Computed values

When a (110) slab of Ca2LaY (P4mm) (10.5 Å thick film) is calculated with DFT-PBEsol, the surface energy γ is 0.7 J/m^2.
When Mg2Ru2Sn (P4/mbm) is calculated with hybrid DFT (HSE06), the calculated band-gap energy is 0.0 eV.
We ran DFT-PBEsol on MnPdGa2 (P4/mmm) and found that its lattice constant a is 2.778 Å, its cell length c is 6.972 Å, its theoretical density is 9.283 g/cm3, its mean nearest-neighbour distance is 2.604 Å and its smallest interatomic separation is 2.580 Å.
When Hf3Ti3CuTe2 (P-62m) is calculated with vdW-DF2 (remark: doubtful: it includes the strain energy of another functional's geometry), the formation energy from the elements is -0.1 eV per atom.
We ran SevenNet-0 (machine-learned potential) on a substitutional copper impurity at the nickel site in Zr3Ni (Cmcm) (1 out of 6) and found that its energy of substitution is 0.6 eV.
When a neutral silicon vacancy (site 5 of 5) in Sn2Si5CGe6 (P1) (28-atom supercell, referenced to the pure elements) is calculated with DFT (r2SCAN) (remark: doubtful: it includes the strain energy of another functional's geometry), the E_form is 1.1 eV.
We ran HSEsol on a (010) slab of MgCdO2 (Pmmn) (9.0 Å thick film) and found that its calculated band-gap energy is 2.7 eV.
We ran DFT (r2SCAN) on CrMoAs2 (Pmc2_1) and found that its density of states N(E) averaged over approximately E_F ± 0.2 eV is 0.719 states/eV per atom.